First-principles data

AgCd2GaSe4 (space group I-42m), Al substituting for Ga, 1 in 5 by HSE06 (remark: doubtful: it includes the strain energy of another functional's geometry) -> substitution energy -0.77 eV
zircon-type scandium vanadate, Fe-for-vanadium substitution, 12.5% Fe substitution by r2SCAN -> net spin moment of the cell 3 μB, largest spin moment on one atom 2.173 μB
Cd₂NaKSb₂ (space group P3̄m1), (112̄0) face, 4.8 Å thick by HSE06 -> surface energy 0.32 J/m²
cobalt pyrophosphate (space group P2₁/c), (0 1 0) face, 4.8 Å thick by r2SCAN+rVV10 (remark: not the ground state) -> surface energy 0.89 J/m²
Ba3Ge4 (space group Immm) by PBEsol+D3(BJ) -> density of states within about 0.2 eV of the Fermi level 0.583 states/eV per atom
Ga4Al2P3Sb3 (space group P3m1), Sn substituting for Ga (site 4 of 4), 1 in 12 by PBEsol+D3(BJ) (remark: doubtful: it includes the strain energy of another functional's geometry) -> substitution energy 0.80 eV
Ag₁₄PdPt (space group Amm2), neutral Pt on the Ag site (site 5 of 7), calculated in a cell of 32 atoms by r2SCAN -> density of states within about 0.4 eV of the Fermi level 0.325 states/eV per atom
ordered CdS₀.₆Se₀.₄ (space group Immm) by r2SCAN -> calculated smallest direct gap 0.499 eV
FrK2As (space group Fm-3m) by r2SCAN -> mean electron effective mass 0.13 electron masses
HfSn2SiO8 (space group I-4m2), neutral Si vacancy, 48-atom cell by vdW-DF-cx -> net spin moment of the cell 4 μB, largest spin moment on one atom 0.725 μB
Ti₈CN₄ (space group P4̄m2) by r2SCAN+rVV10 -> density of states within about 0.4 eV of the Fermi level 0.512 states/eV per atom
titanium trisulfide (space group Cmcm), 2D sheet, 3 monolayers by HSE06+D3 -> electron affinity 4.70 eV
MnCaF₆ (space group C2/m) by optPBE-vdW (remark: doubtful: it includes the strain energy of another functional's geometry) -> formation energy -3.12 eV per atom
TiPtGe2 (space group Pmc21), (010) surface, 19.3 Å film by rev-vdW-DF2 -> work function 5.03 eV
Zr4NbAu3 (space group P4/mmm), Sc substituting for Nb, 1 in 4 by HSE06 (remark: doubtful: it relaxed to a cell whose proportions differ from the given one's by over 8%) -> substitution energy -0.06 eV
ZrP2O7 (space group Pnnm), (001) surface, 10.9 Å film by LDA -> electron affinity 5.63 eV
K₄RbCsBr₆ (space group C2/m) by PET-MAD-S 1.6 (machine-learned potential) -> transverse speed of sound in a polycrystal 1.620 km/s, elastic Debye temperature 158.1 K
Ti₄C₃Bi (space group R3̄m), (112̄0) face, 6.3 Å thick by HSE06 -> work function 3.55 eV
CuPt₂Co (space group R3m), (112̄0) face, 8.0 Å thick by r2SCAN -> net magnetic moment 0.69 μB per atom
Ca₁₀N₄SeS₃ (space group P1) by HSE06 -> volume 21.0 Å³ per atom
Pd4AgAu2 (space group C2/c) by r2SCAN -> density of states within about 0.4 eV of the Fermi level 0.987 states/eV per atom, energy of mixing from Pd4Au3 and Pd4Ag3 in the Immm structure -8.203 meV/atom
CuAu₂ (space group I4/mmm), Ni-for-Au substitution, substituted fraction x = 1/18 by HSE06 (remark: doubtful: the cells may differ in a second way, such as a distortion that only some of them made, so their differences needn't come from the stated change) -> density of states within about 0.4 eV of the Fermi level 0.217 states/eV per atom
Zn₅Cd₃S₅Se₃ (space group P1), neutral S on the Se site (next to 3 Cd and 1 Zn), supercell size: 32 atoms, reference: pure elements by PET-MAD-S 1.6 (machine-learned potential) -> formation energy -0.31 eV
PtRhGe₂ (space group Pmn2₁), (0 1 0) face, 16.6 Å thick by r2SCAN+SOC -> density of states within about 0.2 eV of the Fermi level 0.390 states/eV per atom
NiCo₂Te₆ (space group P3̄1m) by LDA -> calculated band gap 0.00 eV
CdO (space group P63/m), (0001) surface, 3.7 Å film by HSE06 -> calculated smallest direct gap 3.065 eV [measured: CdO (Fm-3m): smallest direct gap = 2.26 eV (polycrystal, optical, degenerate n-type, annealed at 900 C, Burstein-shifted, photocurrent spectroscopy)]
BiLa₄Mg₄Sb₃O₂ (space group Amm2) by r2SCAN -> density of states within about 0.4 eV of the Fermi level 0.438 states/eV per atom, energy of mixing from Mg2La2Sb2O and Mg2La2Bi2O in the I4/mmm structure 1.104 meV/atom
GaNi₂V (space group Fm3̄m) by LDA -> density of states within about 0.4 eV of the Fermi level 1.068 states/eV per atom
CuAgLa (space group C2/m) by HSEsol -> calculated band gap 0.00 eV
Ti₈C₄O₃ (space group C2/m), Si-for-C substitution (site 3 of 3), substituted fraction x = 1/8 by PET-MAD-S 1.6 (machine-learned potential) -> substitution energy 3.66 eV
Zr₅S₂ (space group C2/c), (0 0 1) face, 6.4 Å thick by PBEsol -> work function 3.61 eV
Mo3VS3Se5 (space group P3m1), Fe substituting for Mo (site 1 of 3), 1 in 9 by rVV10 -> substitution energy 2.41 eV